{"formula": "Nb2Mn2Ru2AlGa", "sg": "P-4m2", "xc": "DFT-PBEsol", "electronic density of states near the Fermi level (within about 0.4 eV) [states/eV per atom]": 0.844, "spin polarization P close to the Fermi level [%]": -61.18, "maximum site-projected spin moment [μB]": 0.922, "energy of mixing ΔE_mix (reference states: NbMnRuGa and NbMnRuAl, both in space group F-43m) [meV per atom]": -0.470}
{"formula": "Ba2HfFeO6 (barium hafnium iron oxide)", "sg": "Fm-3m, #225", "case": "substitutional N on the O site, substitution level 1/18", "xc": "DFT-HSE06", "electronic density of states near the Fermi level (within about 0.4 eV) [states/eV per atom]": 0.000, "total spin magnetic moment of the cell [μB]": 7, "maximum site-projected spin moment [μB]": 2.027}
{"formula": "Sr4Mg3 intermetallic", "sg": "Cmmm, #65", "case": "substitutional Cu on the Mg site, substitution level 1/12", "xc": "DFT-HSE06", "electronic density of states near the Fermi level (within about 0.4 eV) [states/eV per atom]": 0.851}
{"formula": "1T-VS2", "sg": "P-3m1", "case": "Al substituting for V, 25% Al", "xc": "BEEF-vdW", "remark": "doubtful: it relaxed to a cell whose proportions differ from the given one's by over 8%", "electronic density of states near the Fermi level (within about 0.4 eV) [states/eV per atom]": 0.559, "spin polarization P close to the Fermi level [%]": 58.17, "total spin magnetic moment of the cell [μB]": 2.053, "maximum site-projected spin moment [μB]": 0.809}
{"formula": "TiNbZn4 intermetallic", "sg": "F-43m, #216", "case": "neutral Nb-site vacancy, 24-atom host supercell", "xc": "DFT-HSE06", "electronic density of states near the Fermi level (within about 0.4 eV) [states/eV per atom]": 0.527}
{"formula": "Hf7TiC6N2", "sg": "Cm, #8", "xc": "DFT-r2SCAN", "electronic density of states near the Fermi level (within about 0.4 eV) [states/eV per atom]": 0.141}
{"formula": "Ni3B (nickel boride)", "sg": "P1, #1", "case": "substitutional Co on the Ni site (next to 3 B and 10 Ni), substitution level 1/24", "xc": "HISS", "remark": "doubtful: the cells may differ in a second way, such as a distortion that only some of them made, so their differences needn't come from the stated change", "electronic density of states near the Fermi level (within about 0.4 eV) [states/eV per atom]": 0.265, "spin polarization P close to the Fermi level [%]": -5.40, "total spin magnetic moment of the cell [μB]": 11.03, "maximum site-projected spin moment [μB]": 1.808}
{"formula": "L12 FePd3", "sg": "Pm-3m", "case": "Ca substituting for Pd, 1 in 24", "xc": "r²SCAN+rVV10", "electronic density of states near the Fermi level (within about 0.4 eV) [states/eV per atom]": 0.719, "spin polarization P close to the Fermi level [%]": -49.83, "maximum site-projected spin moment [μB]": 3.604}
{"formula": "Hf2TiNbSi8", "sg": "Pm", "case": "Sc substituting for Hf (site 1 of 2), 1 in 4", "xc": "DFT-PBEsol", "electronic density of states near the Fermi level (within about 0.4 eV) [states/eV per atom]": 0.327}
{"formula": "TaPd9Zn2 intermetallic", "sg": "P4/mmm, #123", "case": "neutral antisite Ta on the Zn sublattice, 48-atom host supercell", "xc": "DFT-PBEsol", "electronic density of states near the Fermi level (within about 0.4 eV) [states/eV per atom]": 0.633}
{"formula": "CaZn2Sb2 (calcium zinc antimonide)", "sg": "Amm2, #38", "case": "substitutional P on the Sb site (8-fold site), substitution level 1/12", "xc": "DFT-HSE06", "electronic density of states near the Fermi level (within about 0.4 eV) [states/eV per atom]": 0.055}
{"formula": "Ta2W2SSe7", "sg": "P3m1, #156", "xc": "r²SCAN+D3(BJ)", "electronic density of states near the Fermi level (within about 0.4 eV) [states/eV per atom]": 0.347}